First-principles data

Calculations on F in the Σ11 (113) symmetric grain boundary with a [1-10] tilt axis in bcc Mo (interstitial, 1.01 solute atoms per nm²) with PBEsol + Landauer transport (remark: the same calculation in r2SCAN missed its lab check on pure metals' clean boundaries; may not be converged) yield a specific resistance added to the clean boundary's of 0.046 fΩ m², a specific resistance of 0.863 fΩ m², a mean electron reflection probability of 52.1 % and a Landauer conductance per area of 0.6036 ×10¹⁵ S/m². Calculations on carbon at the Σ7 twist grain boundary on the (0001) plane of hcp ruthenium (interstitial, 0.75 solute atoms per nm²) with PBEsol + Landauer transport (remark: the same calculation in r2SCAN missed its lab check on pure metals' clean boundaries; the solute changed the boundary's structure; may not be converged) yield a specific resistance added to the clean boundary's of -0.022 fΩ m², a specific resistance of 0.603 fΩ m², a mean electron reflection probability of 50.3 % and a Landauer conductance per area of 0.8336 ×10¹⁵ S/m².